IrZn (space group R3̄m) by DFT-r2SCAN -> modulus of rigidity (G) 98 GPa, elastic modulus 257 GPa
W2Cr7Os3C8 (space group P-6m2) by DFT-r2SCAN -> modulus of rigidity (G) 239 GPa, elastic modulus 590 GPa
V₃Fe (space group Pm3̄n), non-spin-polarized by DFT-r2SCAN -> modulus of rigidity (G) 97 GPa, elastic modulus 255 GPa
AgBiF₄ (space group P4/mmm) by DFT-r2SCAN -> modulus of rigidity (G) 26 GPa, elastic modulus 71 GPa